AgCuSn2 in P4/mmm | BLYP | volume per atom: 23 Å³/atom
orthorhombic Si2GeP4 in Imma | optB86b-vdW (remark: doubtful: it includes the strain energy of another functional's geometry) | formation energy per atom: 0.1 eV per atom
tetragonal AuReO4 in I-4 | DFT (PBEsol) | lowest zone-center optical phonon frequency (negative if imaginary): -65.38 cm-1 | one-third of the trace of the high-frequency dielectric tensor: 4.796 | static refractive index n(0) averaged over directions: 2.190
tetragonal AgCd2InS4 in I-42m | DFT (PBEsol) | directional harmonic mean hole mass ⟨1/mh*⟩⁻¹: 0.249 m_e | G_VRH: 16.89 GPa | Young's modulus (Voigt–Reuss–Hill average): 46.45 GPa | c11: 74.80 GPa | c12: 56.23 GPa
monoclinic ordered Ga0.2In0.8As in Cm | r2SCAN meta-GGA | average bond length from In to its 4 closest atoms: 2.638 Å
orthorhombic Ti2VAu in Ama2 | vdW-DF-cx (remark: doubtful: the average over energy may be far from the value at the Fermi level itself, and can even change the other way) | density of states within about 0.2 eV of the Fermi energy: 0.840 states/eV per atom
TiGeO4 in I-4m2, +2% biaxial strain in the (001) plane, other dimensions held | M06 | computed min. direct gap: 4.681 eV
SnV2O6 in C2/c | DFT (PBEsol) (remark: without LO-TO splitting) | highest-frequency Γ mode without LO–TO splitting: 884 cm-1